Simulation summary

We ran DFT-r2SCAN on an orthorhombic Ni$_{2}$Ge(0 1 3) slab (spin-unpolarized) and found that its work function Φ is 4.94 eV.